Compound & Space group & Case & Functional & Remark & top zone-centre optical mode [1/cm] \\
\hline
Ti5Ga & Cmmm, orthorhombic & +2% uniaxial strain along [001] & SevenNet-0 (machine-learned potential) & doubtful: it relaxed to a cell whose proportions differ from the given one's by over 8%; without LO-TO splitting & 177 \\